Computed values

When monoclinic AlInF4 in #15 is calculated with DFT (r2SCAN), the electron band mass is 0.77 m0.